Simulation summary

a-InGaZnO (In:Ga:Zn = 3:1:1), O atom (bonded to 3 In and 1 Ga; 3.14 Å from the defect) at an O vacancy holding one H (charge -1; as H on metal; the missing O was bonded to 4 In; nearest metals In at 2.2 Å, In at 2.3 Å, In at 2.5 Å, In at 2.6 Å and Ga at 3.5 Å)
functional: r2SCAN
remark: not checked against measurements; a learned potential made the glass; it may ionize in a larger cell; metals trap two of the electrons, and in HSE06 such forms are almost never as stable as charge +1; without the cell's charged background, about 0.2 eV higher per unit of positive charge; with the core hole its sign may differ
initial-state O 1s binding-energy shift (relative to its element's mean in the defect-free film): 0.18 eV
initial-state O 1s binding-energy shift (relative to the same atom without the defect): 0.03 eV

a-InGaZnO (In:Ga:Zn = 10:1:1), O atom (bonded to 4 In; 2.82 Å from the defect) at an O vacancy holding one H (charge -1; as H on metal; the missing O was bonded to 4 In; nearest metals In at 1.7 Å, In at 1.9 Å, In at 2.6 Å, In at 2.6 Å and In at 4.0 Å)
functional: r2SCAN
remark: not checked against measurements; a learned potential made the glass; it may ionize in a larger cell; metals trap two of the electrons, and in HSE06 such forms are almost never as stable as charge +1; without the cell's charged background, about 0.2 eV higher per unit of positive charge; with the core hole its sign may differ
initial-state O 1s binding-energy shift (relative to its element's mean in the defect-free film): 0.06 eV
initial-state O 1s binding-energy shift (relative to the same atom without the defect): -0.18 eV